Computed values

r²SCAN gives the Ca-Ag-Sn compound Ca5Ag2Sn5 [C2/m] a Ca 3d projected DOS at the Fermi level (states/eV per Ca atom) of 0.30, an Ag 4d projected DOS at the Fermi level (states/eV per Ag atom) of 0.074, a Sn 5s projected DOS at the Fermi level (states/eV per Sn atom) of 0.033 and a Sn 5p projected DOS at the Fermi level (states/eV per Sn atom) of 0.55.
r²SCAN+rVV10 gives potassium sodium mercury arsenide (K2Na2HgAs2) [R-3m] an electric field gradient V_zz at K of 0.78 ×10²¹ V/m², a potassium electric field gradient (EFG) asymmetry parameter of 0.00, a size of the K NMR quadrupolar coupling C_Q of 1.13 MHz, a highest nuclear quadrupole resonance frequency of potassium of 0.567 MHz, an electric field gradient V_zz at Na of 1.48 ×10²¹ V/m² and a sodium electric field gradient (EFG) asymmetry parameter of 0.00.
r²SCAN predicts that the Mg-Au-In compound MgAuIn [P-62m] has an average Mg Bader charge of 1.58 e, an average Au Bader charge of -1.77 e and an average In Bader charge of 0.20 e.
r²SCAN predicts that barium copper fluoride (BaCuF5) [Immm] has a compression modulus of 54 GPa.
r²SCAN+rVV10 shifted to the HSE06 gap predicts that C12H11N3O4 [P2_1] has a calculated absorption onset energy minus bandgap of 0.08 eV, an energy at which direct absorption first reaches 10 per micrometre of 3.92 eV, an α_direct at λ = 589 nm of 0.00 per μm and an ideal solar cell efficiency η (thickness L = 0.5 μm, direct absorption) of 5.0 %.
r²SCAN gives the Ca-Mg-Sn compound Ca2Mg3Sn4 [Cmce] a number of 5s electrons per tin atom in filled states of 1.7, a DOS-weighted average of E − E_F over occupied Sn 5s states of -7.10 eV, a number of 5p electrons per tin atom in filled states of 3.6 and a DOS-weighted average of E − E_F over occupied Sn 5p states of -2.09 eV.
r²SCAN predicts that PdAg8 [I4/mmm] has a g(E_F) of 0.24 per eV per atom.
r²SCAN gives the Ba-La-Sn compound BaLa5Sn3 [P6_3/mcm] a number of 5s electrons per tin atom in filled states of 1.4, a DOS-weighted average of E − E_F over occupied Sn 5s states of -7.05 eV, a number of 5p electrons per tin atom in filled states of 3.1 and a DOS-weighted average of E − E_F over occupied Sn 5p states of -1.78 eV.